Calculated properties

1. CrIn2SbO8 (Cmmm): r2SCAN largest local spin magnetic moment μ_spin 1.077 μ_B
2. CsVMo2O8 (P-3m1), (10-10) surface, 4.9 Å film: HISS largest local spin magnetic moment μ_spin 0.397 μ_B